First-principles data

Task: estimate the r²SCAN, harmonic result for TiV2C2 (space group Immm) (element: C).
Answer: root-mean-square displacement of C along one axis at 298 K by r2SCAN 0.058 Å